Crystal, Case, Theory, Remark, Result
the reaction CH3CH2CH* → CH3CH2C* + H* on Mo/Si-terminated tetragonal MoSi2(110), -, RPBE//rev-vdW-DF2, -, activation energy (Ea) relative to the adsorbed reactant state 0.18 eV
the reaction SiCl4* → SiCl3* + Cl* on Ni-terminated δ-Ni2Si(100) (axes b < a < c) precovered with 2.9 CH2CHCH2 per nm², 1.05 nm² cell, RPBE//rev-vdW-DF2, "the layer rearranges into a higher form than its reference, and a lower one may exist; the reactant is unbound in this method, so this means little", activation energy (Ea) relative to the adsorbed reactant state 1.84 eV
"Ir(CH2CHCH2)3(ads) → Ir(CH2CHCH2)2(ads) + CH2CHCH2(ads) on O-covered Ir(111), initial O coverage 5.0 atoms nm⁻²", periodic surface cell of 1.61 square nanometres, rev-vdW-DF2, this method missed its lab check on clean surfaces' barriers; DFT didn't follow the whole path, activation energy (Ea) relative to the adsorbed reactant state 0.24 eV
the reaction Al(N(CH3)2)2(EtCp)* → Al(N(CH3)2)2* + (EtCp)* on Al/Co-terminated CoAl(110), -, RPBE//rev-vdW-DF2, "an adsorbate's ring lies on the surface, and has nearly left its metal", activation energy (Ea) relative to the adsorbed reactant state 0.11 eV
reaction Co(acac)2* → Co(CH3C(O)CHC(CH2)O)(acac)* + H* on Si-terminated CoSi2(111) precovered with 2.7 N(CH3)2 per nm², "1.49 nm² cell, acac: acetylacetonate", rev-vdW-DF2, this method missed its lab check on clean surfaces' barriers, "activation energy (Ea) relative to the adsorbed reactant state 0.83 eV; transition-state energy referenced to the vapour-phase reactant -0.74 eV; ΔΔE_TS (covered − clean, each vs. gas phase) 0.76 eV"
Al(CH3)2Cl(a) → Al(CH3)2(a) + Cl(a) on Al-terminated Al3Ti(110) predosed to a coverage of 15.0 F atoms/nm², periodic surface cell of 1.4 square nanometres, rev-vdW-DF2, "this method missed its lab check on clean surfaces' barriers; the surface itself rearranges; the layer rearranges into a higher form than its reference, and a lower one may exist; the layer has a lower arrangement that the search missed; may include a further rebuilding of the surface; only an estimate, as no saddle converged", activation energy (Ea) relative to the adsorbed reactant state 0.02 eV
the reaction CH3NH2* → CH3* + NH2* on Al-terminated D023-ZrAl3(110), -, rev-vdW-DF2, this method missed its lab check, activation energy (Ea) relative to the adsorbed reactant state 1.73 eV; transition-state energy referenced to the vapour-phase reactant 0.59 eV
"Pt–ring bond cleavage in adsorbed Pt(cyclo[C(CH2)CHCHCHCH]) on Pt(111), giving Pt* and cyclo[C(CH2)CHCHCHCH]*", -, optB88-vdW//rev-vdW-DF2, "the same calculation in rev-vdW-DF2 missed its lab check; an adsorbate's ring lies on the surface, and has nearly left its metal", activation energy (Ea) relative to the adsorbed reactant state 0.43 eV
reaction MoCp(CO)2(NO)* → Mo(cyclo[CCHCHCHCH])(CO)2(NO)* + H* on Mo(321) precovered with 10.8 NH per nm², periodic surface cell of 1.67 square nanometres, rev-vdW-DF2, "this method missed its lab check on clean surfaces' barriers; the surface itself rearranges; an adsorbed state may be short-lived; it may split as it lands; the barrier may be far too high, as the path may not begin at the reactant's lowest pose", activation energy (Ea) relative to the adsorbed reactant state 1.26 eV
surface reaction CH3OH_ads → CH2OH_ads + H_ads on Ru(0001) with 5.9 × 10¹⁴ cm⁻² of preadsorbed CH3, periodic surface cell of 1.02 square nanometres, optB88-vdW//rev-vdW-DF2, the same calculation in rev-vdW-DF2 missed its lab check on clean surfaces' barriers, "activation energy (Ea) relative to the adsorbed reactant state 0.80 eV; reverse activation barrier from the separately adsorbed products 1.03 eV; ΔΔE_TS (covered − clean, each vs. gas phase) 0.18 eV"
"SiH3Cl* dissociation to SiH3* + Cl* on the Ni/Si termination of NiSi(111), Cp-precovered at 1.9 nm⁻²", periodic surface cell of 1.54 square nanometres, RPBE//rev-vdW-DF2, "an adsorbed state may be short-lived; the reactant is unbound in this method, so this means little", activation energy (Ea) relative to the adsorbed reactant state 0.26 eV
reaction Ni(iPr-amd)* → Ni* + iPr-amd* on Al-terminated Ni2Al3(10-11), "iPr-amd: N,N'-diisopropylacetamidinate", r2SCAN+rVV10//rev-vdW-DF2, the same calculation in rev-vdW-DF2 missed its lab check, activation energy (Ea) relative to the adsorbed reactant state 1.27 eV
reaction HfH(cyclo[CCHCHCHCH])Cp(NH)Cl* → Hf(cyclo[CCHCHCHCH])Cp(NH)Cl* + H* on Hf/N-terminated HfN(100), -, RPBE//rev-vdW-DF2, the saddle has no imaginary mode on a rigid slab, activation energy (Ea) relative to the adsorbed reactant state 1.01 eV
reaction Rh(hfac)(CO)2* → Rh(CO)2* + hfac* on Rh(211) precovered with 4.5 Si per nm², "1.78 nm² cell, hfac: hexafluoroacetylacetonate", rev-vdW-DF2, this method missed its lab check on clean surfaces' barriers; DFT didn't follow the whole path, activation energy (Ea) relative to the adsorbed reactant state 0.47 eV; transition-state energy referenced to the vapour-phase reactant -2.93 eV
reaction C6H6* → cyclo[CCHCHCHCHCH]* + H* on Ru/Si-terminated CsCl-type RuSi(110) precovered with 14.4 Si per nm², periodic surface cell of 0.97 square nanometres, optB88-vdW//rev-vdW-DF2, the same calculation in rev-vdW-DF2 missed its lab check on clean surfaces' barriers, activation energy (Ea) relative to the adsorbed reactant state 1.45 eV; transition-state energy referenced to the vapour-phase reactant 0.81 eV
"CH3CHCH2(ads) → CH2CHCH2(ads) + H(ads) on Si-terminated PtSi(011), axes b < a < c, at an Pt precoverage of 12.7 nm⁻²", periodic surface cell of 1.58 square nanometres, r2SCAN+rVV10//rev-vdW-DF2, the same calculation in rev-vdW-DF2 missed its lab check on clean surfaces' barriers; the surface itself rearranges; the layer rearranges into a lower form than its reference; the layer has a lower arrangement that the search missed; counts from the reactant's rearranged layer; the layer is metastable, activation energy (Ea) relative to the adsorbed reactant state 0.72 eV
decomposition of adsorbed SiHOCH(CH3)2 to adsorbed CH3CH(CH3)O and adsorbed SiH on Si/Ti-terminated Ti5Si3(0001), -, r2SCAN+rVV10//rev-vdW-DF2, "the same calculation in rev-vdW-DF2 missed its lab check; run without spin, with rev-vdW-DF2's change with spin added; the program warned about an electronic state; the barrier may be too low, as DFT didn't follow the whole path", activation energy (Ea) relative to the adsorbed reactant state 0.46 eV
the reaction SiH3F* → SiH3* + F* on Si-terminated ZrSi2(021) (axes c < a < b), -, rev-vdW-DF2, this method missed its lab check; DFT didn't follow the whole path, activation energy (Ea) relative to the adsorbed reactant state 0.48 eV; transition-state energy referenced to the vapour-phase reactant -0.01 eV
*RuCl4 → *RuCl3 + *Cl on the Al/Ru-terminated RuAl(110) facet, -, optB88-vdW//rev-vdW-DF2, the same calculation in rev-vdW-DF2 missed its lab check; it probably has a faster way to split, activation energy (Ea) relative to the adsorbed reactant state 0.50 eV; transition-state energy referenced to the vapour-phase reactant -5.35 eV
reaction Al(CH3CH(CH2)CH3)3Cl* → Al(CH3CH(CH2)CH3)2Cl* + CH3CH(CH2)CH3* on Al/Cu-terminated η2-CuAl(001) (axes b < c < a), -, r2SCAN+rVV10//rev-vdW-DF2, the same calculation in rev-vdW-DF2 missed its lab check, activation energy (Ea) relative to the adsorbed reactant state 0.82 eV
SiH3OCH(CH2N(CH3)2)(CH3)* → SiH2OCH(CH2N(CH3)2)(CH3)* + H* on the Ni(111) surface, -, optB88-vdW//rev-vdW-DF2, "the same calculation in rev-vdW-DF2 missed its lab check; the path may rise further; it probably has a faster way to split; only an estimate, as no saddle converged", activation energy (Ea) relative to the adsorbed reactant state 0.24 eV; transition-state energy referenced to the vapour-phase reactant -0.69 eV
elementary step Si3H8* → SiH3SiH2SiH2* + H* on the Si termination of tetragonal WSi2(112) at 8.0 nm⁻² Cl precoverage, periodic surface cell of 1.24 square nanometres, r2SCAN+rVV10//rev-vdW-DF2, "the same calculation in rev-vdW-DF2 missed its lab check on clean surfaces' barriers; the surface itself rearranges; the layer rearranges into a lower form than its reference; the layer has a lower arrangement that the search missed; counts from the reactant's rearranged layer; the top may be too high, as its layer is in a higher form than the reactant's; may include a further rebuilding of the surface", activation energy (Ea) relative to the adsorbed reactant state 0.82 eV
the reaction Ti(N(CH3)2)3(Cp)* → Ti(N(CH3)2)3* + (Cp)* on Si-terminated C54-TiSi2(111) precovered with 17.6 Ti per nm², 1.82 nm² cell, r2SCAN+rVV10//rev-vdW-DF2, the same calculation in rev-vdW-DF2 missed its lab check on clean surfaces' barriers; the program warned about an electronic state; an adsorbed state may be short-lived; the top lies below the separated reactants or products, activation energy (Ea) relative to the adsorbed reactant state -0.03 eV
decomposition of AlCl3* to AlCl2* + Cl* on Al/Ni-terminated NiAl(110) preloaded with 3.0 (EtCp)/nm², periodic surface cell of 1.64 square nanometres, rev-vdW-DF2, this method missed its lab check on clean surfaces' barriers, activation energy (Ea) relative to the adsorbed reactant state 0.53 eV
reaction Cu(hfac)2* → Cu(CF3C(O)CC(CF3)O)(hfac)* + H* on Al-terminated θ-CuAl2(001) precovered with 1.6 CH3CH(CH2)CH3 per nm², "1.83 nm² cell, hfac: hexafluoroacetylacetonate", optB88-vdW//rev-vdW-DF2, the same calculation in rev-vdW-DF2 missed its lab check on clean surfaces' barriers; the surface itself rearranges; an adsorbed state may be short-lived; it may split as it lands; the layer has a lower arrangement that the search missed; the layer rearranges into a lower form than its reference, activation energy (Ea) relative to the adsorbed reactant state 2.17 eV
process Mo(NH)I(a) → Mo(HI)N(a) on a β-Mo2N(001) slab terminated by Mo/N, -, optB88-vdW//rev-vdW-DF2, "the same calculation in rev-vdW-DF2 missed its lab check; the program warned about an electronic state; a lower path, on which other bonds change too, may exist", activation energy (Ea) relative to the adsorbed reactant state 3.00 eV
decomposition of Si3H8* to SiH3SiHSiH3* + H* on Co/Si-terminated CoSi(100) preloaded with 1.9 (EtCp)/nm², periodic surface cell of 1.56 square nanometres, RPBE//rev-vdW-DF2, "it may split as it lands; the barrier may be too high, as the path starts above the reactants' lowest state", activation energy (Ea) relative to the adsorbed reactant state 0.60 eV
the reaction SiH3CH3* → SiH2CH3* + H* on Si-terminated NiSi2(111) precovered with 9.5 Cl per nm², 1.15 nm² cell, RPBE//rev-vdW-DF2, "the surface itself rearranges; the layer rearranges into a higher form than its reference, and a lower one may exist; the reactant is unbound in this method, so this means little", activation energy (Ea) relative to the adsorbed reactant state 2.65 eV
CH3OH* dissociation to CH2OH* + H* over Si-terminated HfSi(210) (lattice constants b < c < a), -, r2SCAN+rVV10//rev-vdW-DF2, the same calculation in rev-vdW-DF2 missed its lab check, activation energy (Ea) relative to the adsorbed reactant state 1.47 eV; transition-state energy referenced to the vapour-phase reactant 0.19 eV
reaction TaH(NH2)Cp2* → TaHCp2* + NH2* on N-terminated ε-TaN(10-11), -, RPBE//rev-vdW-DF2, "an adsorbate's ring lies on the surface, and has nearly left its metal", activation energy (Ea) relative to the adsorbed reactant state 0.51 eV